Relaxed structures from a DFT study of Ruddlesden-Popper Sr4Ti3O10 with 2 Sn for Ti in 2 formula units; lowest arrangement found, stress-free

They can include metastable forms, forms that only their symmetry keeps from distorting, and reference structures, such as a clean host or a free molecule. Many lattices were held, and may come from another functional. Learned potentials proposed many of the starting structures, and made any amorphous part.

A crystal, started in the Ruddlesden–Popper n = 3 structure (SnSr4Ti2O10), loosely relaxed in PBEsol with the lattice free:
{"group": "Cc", "cell": {"a": 5.575, "b": 28.223, "c": 5.594, "beta": 90.02}, "sites": [["O", "4a", 0.004, 0.2548, 0.2534], ["O", "4a", 0.0049, 0.245, 0.7496], ["O", "4a", 0.0194, 0.1065, 0.221], ["O", "4a", 0.0338, 0.394, 0.7672], ["O", "4a", 0.2498, 0.038, 0.5326], ["O", "4a", 0.2508, 0.4591, 0.4679], ["O", "4a", 0.2569, 0.3185, 0.5366], ["O", "4a", 0.26, 0.1824, 0.4614], ["O", "4a", 0.4726, 0.3835, 0.2345], ["O", "4a", 0.4864, 0.1165, 0.7822], ["Sn", "4a", 0.2535, 0.1107, 0.501], ["Sr", "4a", 0.2392, 0.1831, 0.0021], ["Sr", "4a", 0.2409, 0.3168, 0.0011], ["Sr", "4a", 0.262, 0.047, 0.9943], ["Sr", "4a", 0.2622, 0.4537, 0.0086], ["Ti", "4a", 0.2353, 0.2516, 0.5031], ["Ti", "4a", 0.2533, 0.3909, 0.5018]]}

A crystal, started in the Ruddlesden–Popper n = 3 structure (SnSr4Ti2O10), loosely relaxed in PBEsol with the lattice free:
{"group": "P2_1", "cell": {"a": 5.568, "b": 5.595, "c": 14.381, "beta": 100.92}, "sites": [["O", "2a", 0.0068, 0.2404, 0.009], ["O", "2a", 0.0417, 0.5267, 0.5759], ["O", "2a", 0.1162, 0.2769, 0.267], ["O", "2a", 0.172, 0.762, 0.287], ["O", "2a", 0.1826, 0.4573, 0.8647], ["O", "2a", 0.3199, 0.5285, 0.137], ["O", "2a", 0.3424, 0.2172, 0.7129], ["O", "2a", 0.3971, 0.7307, 0.7316], ["O", "2a", 0.4523, 0.4649, 0.4183], ["O", "2a", 0.4913, 0.7472, 0.9907], ["Sn", "2a", 0.1112, 0.4968, 0.7214], ["Sr", "2a", 0.0407, 0.9896, 0.594], ["Sr", "2a", 0.1869, 0.0013, 0.8667], ["Sr", "2a", 0.3131, 0.0009, 0.1339], ["Sr", "2a", 0.4581, 0.0041, 0.4073], ["Ti", "2a", 0.2515, 0.5095, 0.0029], ["Ti", "2a", 0.3908, 0.4977, 0.2819]]}

A crystal, started in the Ruddlesden–Popper n = 3 structure (20 O, 2 Sn, 8 Sr and 4 Ti atoms), loosely relaxed in PBEsol with the lattice free:
34
Lattice="3.9272 3.9268 -0.0104 3.9326 -3.9321 -0.0001 -1.9447 -1.9448 -14.2007" pbc="T T T"
Sn 1.987 -1.95 -14.192
Ti 1.981 1.979 -14.159
O -0.03 -2.29 -14.086
O 1.641 0.071 -14.093
Sr 3.915 -3.946 -12.171
O 5.858 -1.865 -12.202
Sr 3.926 -0.021 -12.172
O 2.086 -2.015 -12.148
O 0.028 -1.921 -10.291
O 2.014 0.024 -10.295
O 1.957 -3.91 -10.164
Ti 1.953 -1.984 -10.193
O 3.961 -1.977 -10.168
Ti 5.88 -1.984 -10.212
Sr 0.016 -0.022 -8.483
Sr 3.911 0.011 -8.473
O 1.938 -1.874 -8.274
O 2.064 1.928 -8.284
O 3.866 -3.865 -6.065
O 3.994 -0.078 -5.988
Sr 2.014 -1.952 -5.826
Sr 5.902 -1.925 -5.837
O 2.025 0.254 -4.06
O 4.188 1.916 -4.066
Sn 0.009 0.008 -3.994
Ti 3.94 0.009 -4.041
O 3.686 -1.909 -3.906
O 5.85 -0.251 -3.916
Sr 1.966 -1.945 -1.965
O 3.85 0.09 -2.027
Sr 1.986 1.961 -1.971
O 0.085 -0.089 -1.938
O 5.953 0.341 -0.051
O 4.28 -2.022 -0.046

A crystal, started in the Ruddlesden–Popper n = 3 structure (SnSr4Ti2O10), loosely relaxed in PBEsol with the lattice free:
{"group": "Pc", "cell": {"a": 14.453, "b": 5.567, "c": 5.563, "beta": 100.82}, "sites": [["O", "2a", 0.0098, 0.0112, 0.7571], ["O", "2a", 0.1387, 0.2725, 0.557], ["O", "2a", 0.2695, 0.0005, 0.8751], ["O", "2a", 0.2804, 0.4981, 0.8823], ["O", "2a", 0.4125, 0.2299, 0.693], ["O", "2a", 0.5721, 0.2719, 0.2871], ["O", "2a", 0.7155, 0.0578, 0.0456], ["O", "2a", 0.7308, 0.4418, 0.6691], ["O", "2a", 0.8666, 0.224, 0.4236], ["O", "2a", 0.9974, 0.4915, 0.2311], ["Sn", "2a", 0.7197, 0.2502, 0.3552], ["Sr", "2a", 0.1373, 0.2506, 0.0761], ["Sr", "2a", 0.399, 0.2447, 0.1988], ["Sr", "2a", 0.5842, 0.2551, 0.7769], ["Sr", "2a", 0.8708, 0.2474, 0.9416], ["Ti", "2a", 0.003, 0.2506, 0.5118], ["Ti", "2a", 0.2773, 0.2505, 0.644]]}

A crystal, started in the Ruddlesden–Popper n = 3 structure (SnSr4Ti2O10), relaxed in PBEsol with the lattice free:
{"group": "P2_1/c", "cell": {"a": 14.472, "b": 5.553, "c": 5.548, "beta": 100.88}, "sites": [["O", "4e", 0.0057, 0.186, 0.8168], ["O", "4e", 0.1463, 0.5185, 0.0699], ["O", "4e", 0.2795, 0.2468, 0.3851], ["O", "4e", 0.2873, 0.7453, 0.397], ["O", "4e", 0.4209, 0.0137, 0.7072], ["Sn", "2c", 0, 0, 0.5], ["Sr", "4e", 0.1478, 0.5015, 0.5814], ["Sr", "4e", 0.4065, 0.0039, 0.2069], ["Ti", "4e", 0.2851, 0.5005, 0.1492]]}

A crystal, started in the Ruddlesden–Popper n = 3 structure (SnSr4Ti2O10), relaxed in r2SCAN+rVV10 with the lattice free:
{"group": "Cmce", "cell": {"a": 28.51, "b": 5.548, "c": 5.548}, "sites": [["O", "8d", 0.0728, 0, 0.5], ["O", "8d", 0.2101, 0, 0.5], ["O", "8f", 0, 0.1889, 0.1889], ["O", "16g", 0.1413, 0.2462, 0.7538], ["Sn", "4b", 0, 0, 0.5], ["Sr", "8d", 0.0735, 0, 0], ["Sr", "8d", 0.2033, 0, 0], ["Ti", "8d", 0.1422, 0, 0.5]]}

A crystal, started in the Ruddlesden–Popper n = 3 structure (SnSr4Ti2O10), relaxed in LDA with the lattice free:
{"group": "P2_1/c", "cell": {"a": 14.353, "b": 5.495, "c": 5.49, "beta": 100.9}, "sites": [["O", "4e", 0.0044, 0.1843, 0.818], ["O", "4e", 0.1463, 0.5147, 0.0714], ["O", "4e", 0.2802, 0.246, 0.3862], ["O", "4e", 0.2864, 0.7453, 0.3981], ["O", "4e", 0.4212, 0.0111, 0.7091], ["Sn", "2c", 0, 0, 0.5], ["Sr", "4e", 0.1482, 0.5013, 0.5792], ["Sr", "4e", 0.4067, 0.0031, 0.2053], ["Ti", "4e", 0.285, 0.5004, 0.1457]]}
